Crystal & Symmetry & Method & Phonon-limited resistivity at 300 K [μΩ cm] \\
\hline
MgLaRu$_2$Ge$_2$ & P4mm, tetragonal & DFT (r2SCAN) & 59.8 \\
Zr5Zn & P4/mmm & DFT (r2SCAN) & 79.0 \\
Sn2Te2SeS & Pm & DFT (PBEsol) & 117.5 \\
RuIr$_2$ & I4/mmm, tetragonal & DFT (r2SCAN) & 6.9 \\